First-principles data

compound & theory & result \\
\hline
H jump along Si(0)–Ge–CH$_2$ with Ge in place of Si(II) and CH$_2$ in place of O at the SiO$_2$/Si(110) interface (model H, entry 20, d(Si–Si) = 2.40 Å, θ(Si–O–Si) = 129°, strain ε = +3.0%) & PET-MAD (a learned potential) & site energy difference (final site minus initial site) 0.289 eV; migration energy barrier 1.63 eV \\
O-Si(IV)-O hopping route for xenon at the Si(111)/SiO$_2$ boundary strained to -2.4% (structure A, around site #5, 124° and 117° Si-O-Si angles) & PET-MAD (a learned potential) & formation energy with respect to the atom in crystalline silicon -7.11 eV; site energy difference (final site minus initial site) 0.0916 eV \\
O* on Hf_ML/Rh/Hf(0001) & PET-MAD (a learned potential) & O adatom adsorption energy (1/4 ML) -7.52 eV; energy of adsorption of additional oxygen from 1/4 up to 1/2 monolayer coverage -7.09 eV; oxygen adsorption energy for the coverage step from 1/2 to 1 ML -6.79 eV; ν$_⊥$(O) at 1/4 ML 442 1/cm \\
Si$_{0.5}$Ge$_{0.5}$/amorphous Ti$_{0.33}$(Si,Ge)0.67 interface (sample 2) with Ga in place of Si at site 1 of layer 4 (neighboring atoms: 1 Ge and 3 Si) & a tunnelling model on r2SCAN (VASP, unrelaxed) & log10 of the specific contact resistivity in Ω·cm² -9.45 \\
(10-12) boundary between ruthenium grains with S inserted in cavity 1 and O in cavity 3 & DFT-r2SCAN & grain boundary excess volume 1.21 Å; resistance-area product 0.9553 fΩ m² \\
Se for Si in plane 2 (site 1, with 4 Si as neighbours) at a contact of amorphous Ti0.50Si0.50 on Si, sample 19 & a tunnelling model on HSE06 + spin-orbit coupling & log10 of the specific contact resistivity in Ω·cm² -9.27 \\
Σ13(510) grain boundary in Mo with O in hole 1 and its tight atom taken out & PET-MAD (a learned potential) & mean segregation energy ΔE$_{seg}$ per point defect -2.38 eV; specific grain-boundary energy 0.344 J/m²; grain boundary excess volume 0.467 Å \\
Ga hopping along Ge(for Si²⁺)-O-Si²⁺ at a Si(001)/SiO2 interface, model B (across 13: Si-O-Si 143°) & r2SCAN (CP2K, on a learned potential's structure, spin orbit: False) & site energy difference (final site minus initial site) 0.921 eV; migration energy barrier 1.01 eV \\
P jump along Ge-O-Si(IV), with Ge substituted for Si(III), across Si-O-Si linkage no. 25 (142°) in model A of the Si(111)–SiO$_2$ interface at a strain of -5.0% & PET-MAD (a learned potential) & formation energy with respect to the atom in crystalline silicon 2.45 eV; site energy difference (final site minus initial site) 1.11 eV \\
S diffusion via Sn(Si¹⁺ site)→Se(O site)→Ge(Si⁴⁺ site) in Si(111)/SiO$_2$ interface model C (across 20, ∠Si–O–Si = 135°) & DFT-HSE06 & site energy difference (final site minus initial site) -0.134 eV; migration energy barrier 0.255 eV \\
Sb for Ge in plane 4 (site 3, with 1 Ge and 3 Si as neighbours) at a contact of amorphous Ti0.50(Si,Ge)0.50 on Si0.5Ge0.5, sample 6 & a tunnelling model on r2SCAN (VASP, relaxed, spin orbit: False) & log10 of the specific contact resistivity in Ω·cm² -9.45 \\
insertion reaction of AlCl with the H$_3$Si-Cl bond & OrbMol (a learned potential, on PBE0 structures) & prereactive complex binding energy 15.76 kJ/mol; insertion TS energy relative to isolated reactants 73.06 kJ/mol; E(products) − E(reactants) -124.34 kJ/mol \\
Si$_{0.5}$Ge$_{0.5}$/amorphous Ti$_{0.50}$(Si,Ge)0.50 interface (sample 18) with B in place of Si at site 1 of layer 2 (neighboring atoms: 2 Ge and 2 Si) & HSE06 + spin-orbit coupling & segregation energy with respect to a bulk site -0.471 eV; electron Schottky barrier shift Δφ$_{Bn}$ 0.341 eV \\
O hopping along Ge(for Si⁰)-Ge(for Si²⁺)-CH2(for O) at a Si(111)/SiO2 interface, model C (entry 45: Si-Si 2.42 Å, Si-O-Si 139°) & PET-MAD (a learned potential) & site energy difference (final site minus initial site) 0.841 eV; migration energy barrier 3.89 eV \\
the insertion of SiHI into H3Si-F & r2SCAN (Psi4) & prereactive complex binding energy 16.64 kJ/mol; insertion TS energy relative to isolated reactants 8.76 kJ/mol \\
reaction between F$_2$(H$_3$SiO)Si-OSiH$_3$ and HF & CCSD(T) at the basis limit & reaction barrier height ΔE‡ 0.874 eV; energy of reaction -0.099 eV \\